Computed values

crystal; symmetry; theory; remark; ΔE_f [eV per atom]
SnGeC4; P-3m1; LAK; doubtful: it includes the strain energy of another functional's geometry; 0.79
orthorhombic Co5Ti3; Cmmm, #65; PBEsol; -; -0.39
monoclinic Ti6C5O; C2/m, #12; SevenNet-0 (machine-learned potential); -; -1.28
monoclinic AgScCa2Te4; P2/m, #10; MS2; doubtful: it includes the strain energy of another functional's geometry; -1.19
orthorhombic CuAu2CoGe2; Immm, #71; SOGGA; doubtful: it includes the strain energy of another functional's geometry; -0.01
cubic RuNdBa2O6; Fm-3m, #225; PBEsol; doubtful: the run may have ended in a false, metastable or unconverged electronic or spin state; -2.49
IrPd3Ge2Si2; P4mm; PBEsol; -; -0.52
MgGeF6; P-31c; BEEF-vdW; doubtful: it includes the strain energy of another functional's geometry; -2.93
orthorhombic CuNa2Br4; Cmmm, #65; BEEF-vdW; -; -1.16
tetragonal Cd2GeSiAs4; I-42m, #121; PET-MAD-S 1.6 (machine-learned potential); -; -0.11
monoclinic Ag2CuFr3P2; C2/m, #12; HSE06; -; -0.30
rhombohedral HgCd7S7Se; R3m, #160; HSE06; doubtful: it includes the strain energy of another functional's geometry; -0.68
Cs2Cu2HfSe4; C222; vdW-DF3-opt1; doubtful: it includes the strain energy of another functional's geometry; -1.02
hexagonal NiCoFe2; P-6m2, #187; LDA; doubtful: it includes the strain energy of another functional's geometry; 0.06
monoclinic CuPt3Co3; Cm, #8; r2SCAN; -; -0.07
monoclinic Cu7InO4; C2/m, #12; r2SCAN; -; -0.51
tetragonal GaBa2O4; I4/mmm, #139; HSE06; -; -2.08
tetragonal Fe4MnV5; P4/mmm, #123; AM05; doubtful: it includes the strain energy of another functional's geometry; -0.08
rhombohedral Ir3Ti2Sc2; R-3m, #166; vdW-DF; doubtful: it includes the strain energy of another functional's geometry; -0.90
orthorhombic RhCoZr2; Cmmm, #65; r2SCAN; -; -0.49
NaRhF6; R-3; PBEsol; -; -1.77
SnMg3O4; R-3m; MS-PBEl; doubtful: it includes the strain energy of another functional's geometry; -2.10
rhombohedral In2Zr5C3; R-3m, #166; PET-OMAD-S (machine-learned potential); -; -0.83
Li4SnSiS6; Cm; GAM; doubtful: it includes the strain energy of another functional's geometry; -0.86